Calculated properties

- Fe4Ir [I4/m], (110) surface, 13.7 Å film: HSE06 net magnetic moment 2.6 μB/atom
- Ga₂Al₂BN₅ [Imm2]: LAK (remark: doubtful: it includes the strain energy of another functional's geometry) formation energy -0.9 eV/atom